When Ru2Al3 (space group I4/mmm, #139) (-1% uniaxial strain along [100]) is calculated with r2SCAN+rVV10+SOC, the density of states within about 0.2 eV of the Fermi energy is 0.251 states/eV per atom, the strain energy is 1.171 meV/atom and the σ_uniaxial (tensile > 0) is -2.928 GPa.

When ilmenite-type ZnGeO3 (space group R-3) (-2.4% biaxial strain in the (0001) plane) is calculated with r2SCAN meta-GGA, the lattice constant a is 4.847 Å, the cell length c is 14.11 Å, the volumetric mass density is 6.457 g/cm^3, the mean nearest-neighbour distance is 1.874 Å, the shortest Zn–X distance (X in the first shell) is 1.976 Å and the first-shell Zn bond distance (max.) is 1.976 Å. When ZnGeO3 (ilmenite type, high-pressure phase, R-3) is measured, a = 4.957, c = 13.86 Å.

When TaMo7 (space group P4/mmm) is calculated with MACE-MPA-0 (machine-learned potential) (remark: without LO-TO splitting), the highest optical phonon frequency at Γ is 241 1/cm.

When Hg4SiGe3Te4 (space group P3m1, #156) is calculated with HSE06 hybrid DFT (remark: doubtful: it includes the strain energy of another functional's geometry), the formation enthalpy is 0.06 eV/atom.

We ran r2SCAN meta-GGA on CdMg4S2Te3 (space group Cm, #8) and found that its volume per atom is 29.3 Å3/atom.

We ran BEEF-vdW on Au2AgAl (space group R-3m, #166) and found that its density of states within about 0.2 eV of the Fermi energy is 0.252 states/eV per atom and its mean carrier speed at the Fermi energy is 8.867 10⁵ m/s.

We ran PBEsol+D3(BJ) on Ba3Zn2O5 (space group Immm, #71) (remark: doubtful: the gap is so narrow that the bands may be inverted) and found that its conduction-band effective mass is 0.38 m_0.

We ran DFT (PBEsol) on Rb6Au4BrCl (space group I4/mmm, #139) (remark: doubtful) and found that its ε(0) is 9.0.